DFT results

According to DFT-PBE, Tb4Ni5Ga3 intermetallic [Pm] has a mass per unit volume of 8.85 g/cc, an E_compound − E_competing phases of 27 meV atom⁻¹ and a N(E_F) of 0.72 per eV per atom.

At the r²SCAN+rVV10 level, NbO2F [Pmma] shows a mass per unit volume of 4.01 g/cc and a cohesive energy of the solid of 6.42 eV per atom. When NbO2F (Pm-3m) is measured, the density is 4 g/cm³.

At the r²SCAN+rVV10 level, CsCuO2 (cesium copper oxide) [Cmcm] shows a mass per unit volume of 4.44 g/cc, an E_compound − E_competing phases of -57 meV atom⁻¹ and a cohesive energy of the solid of 3.82 eV per atom.

According to DFT-r2SCAN, ArKTeF7 [Cmcm] has a mass per unit volume of 2.83 g/cc and a cohesive energy of the solid of 3.04 eV per atom.

At the r²SCAN+rVV10 level, KLuO2 (potassium lutetium oxide) [R-3m] shows a mass per unit volume of 6.81 g/cc, an E_compound − E_competing phases of -173 meV atom⁻¹ and a cohesive energy of the solid of 5.88 eV per atom.

According to r²SCAN+rVV10, MgIn2Po4 [I-4] has a mass per unit volume of 6.85 g/cc, an E_compound − E_competing phases of -15 meV atom⁻¹ and a cohesive energy of the solid of 2.82 eV per atom.

At the DFT-r2SCAN level, Ba3Ir2O9 [R-3m] shows a mass per unit volume of 7.98 g/cc and a cohesive energy of the solid of 5.18 eV per atom.

At the r²SCAN+rVV10 level, ThC7 (thorium carbide) [C2/m] (nonmagnetic calculation) shows a mass per unit volume of 6.14 g/cc, a cohesive energy of the solid of 7.63 eV per atom and a N(E_F) of 0.276 per eV per atom.

At the DFT-r2SCAN level, Hf5Pd3 intermetallic [P6_3/mcm] shows a mass per unit volume of 13.01 g/cc, an E_compound − E_competing phases of 120 meV atom⁻¹, a cohesive energy of the solid of 5.95 eV per atom and a N(E_F) of 1.04 per eV per atom.

According to r²SCAN+U, Na5Cu2Ni3O10 (sodium copper nickel oxide) [P-1] has a mass per unit volume of 4.85 g/cc and an E_compound − E_competing phases of 21 meV atom⁻¹.

According to DFT-r2SCAN, BiHf2TaO8 (bismuth hafnium tantalum oxide) [P2] has a mass per unit volume of 9.39 g/cc, an E_compound − E_competing phases of 55 meV atom⁻¹ and a cohesive energy of the solid of 6.87 eV per atom.

At the DFT-r2SCAN level, Be3CoN3 [P63/mmc] shows a mass per unit volume of 4.28 g/cc and a cohesive energy of the solid of 5.10 eV per atom.

At the DFT-r2SCAN level, Sr3CaFe4O12 (strontium calcium iron oxide) [P4/mmm] shows a mass per unit volume of 5.40 g/cc, an E_compound − E_competing phases of 10 meV atom⁻¹, a cohesive energy of the solid of 5.28 eV per atom and a N(E_F) of 0.18 per eV per atom.

At the r²SCAN+U+rVV10 level, CrO (chromium oxide) [Cccm] shows a mass per unit volume of 4.85 g/cc.

According to DFT-r2SCAN, Cs2La3YCl14 [Cmcm] has a mass per unit volume of 3.51 g/cc, an E_compound − E_competing phases of 47 meV atom⁻¹ and a cohesive energy of the solid of 4.42 eV per atom.

According to DFT-r2SCAN, MgCo2Ga intermetallic [Fm-3m] has a mass per unit volume of 7.27 g/cc and a cohesive energy of the solid of 3.48 eV per atom.

According to r²SCAN+U, LiCo(SO4)2 [C2/m] has a mass per unit volume of 3.25 g/cc and an E_compound − E_competing phases of 24 meV atom⁻¹.

At the r²SCAN+U level, NaFeO2 (sodium iron oxide) [Pmc2_1] shows a mass per unit volume of 3.42 g/cc and an E_compound − E_competing phases of 28 meV atom⁻¹. In the lab, NaFeO2 (phase not stated) shows a density of 4.05 g/cm³.

At the r²SCAN+U level, HgFe2NbO6 (mercury iron niobium oxide) [P-1] shows a mass per unit volume of 4.96 g/cc and an E_compound − E_competing phases of 63 meV atom⁻¹.

At the DFT-r2SCAN level, Cs4Au3F13 (cesium gold fluoride) [C2] shows a mass per unit volume of 5.49 g/cc, an E_compound − E_competing phases of 22 meV atom⁻¹ and a cohesive energy of the solid of 3.25 eV per atom.

At the r²SCAN+rVV10 level, K2NbCl4F2 [C2/m] shows a mass per unit volume of 2.78 g/cc, an E_compound − E_competing phases of -6 meV atom⁻¹ and a cohesive energy of the solid of 4.17 eV per atom.

At the DFT-PBE level, Cs2NaTiCl6 (cesium sodium titanium chloride) [Fm-3m] shows a mass per unit volume of 3.09 g/cc, an E_compound − E_competing phases of 4 meV atom⁻¹ and a cohesive energy of the solid of 3.53 eV per atom.

According to DFT-PBE, HfPdGa [P-6m2] has a mass per unit volume of 11.33 g/cc, a cohesive energy of the solid of 4.91 eV per atom and a N(E_F) of 0.77 per eV per atom.

At the DFT-r2SCAN level, kuramite Cu3SnS4 shows a mass per unit volume of 4.73 g/cc, an E_compound − E_competing phases of -19 meV atom⁻¹, a cohesive energy of the solid of 3.78 eV per atom and a N(E_F) of 0.48 per eV per atom. In the lab, Cu3SnS4 (I-42m) shows a density of 4.56 g/cm³ (kuramite).